Hf3NaTe6 (C2/m, monoclinic) by r²SCAN+rVV10 => incompressibility 25 GPa
CHf3In (Pm-3m, cubic) by r2SCAN => incompressibility 152 GPa
B2Ni3Sc (Imma, orthorhombic) by r2SCAN => incompressibility 220 GPa
Ag8Ge7P24Si8Tc (Cm, monoclinic) by r2SCAN => incompressibility 88 GPa
AgBa2O3 (Cmcm, orthorhombic) by r2SCAN => incompressibility 79 GPa
Nb3NiSi3 (C2/m, monoclinic) by PBEsol => incompressibility 209 GPa
Au2Ga (Cmc21, orthorhombic) by PBEsol => incompressibility 135 GPa
NiSn2Sr (Cmcm, orthorhombic) by r2SCAN => incompressibility 64 GPa
Ag2ZnSiTeSe3 (Cm) by r²SCAN+rVV10 => incompressibility 55 GPa
B2GaLi3O6 (P-1, triclinic) by r2SCAN => incompressibility 73 GPa
AsGeLa4Te2 (P2/m, monoclinic) by r²SCAN+rVV10 => incompressibility 62 GPa
SrMg2In2 (I4/mmm) by r²SCAN+rVV10 => incompressibility 40 GPa
BMn2Re (Cmcm, orthorhombic) by r2SCAN => incompressibility 202 GPa
Hf2TcCo (Fm-3m) by r2SCAN => incompressibility 174 GPa
BeSiZr2 (P21/m, monoclinic) by r2SCAN => incompressibility 134 GPa
AgInS5Zn3 (P21, monoclinic) by r2SCAN => incompressibility 70 GPa
Pd5Pt3 (R-3m, rhombohedral) by r2SCAN => incompressibility 214 GPa
H9Na3Pd4 (R-3m, rhombohedral) by r2SCAN => incompressibility 89 GPa
As4Hf3Ni4 (Pm, monoclinic) by r2SCAN => incompressibility 150 GPa
fluoranil (P21/c, monoclinic) by r²SCAN+rVV10 => incompressibility 15 GPa
AuBe2Ti2 (P4/mbm, tetragonal) by r2SCAN => incompressibility 150 GPa
clinopyroxene CaGe2O6Zn by r2SCAN => incompressibility 108 GPa
Br4GeI3 (Amm2, orthorhombic) by r²SCAN+rVV10 => incompressibility 10 GPa
B4TcV3 (Pmm2, orthorhombic) by r2SCAN => incompressibility 302 GPa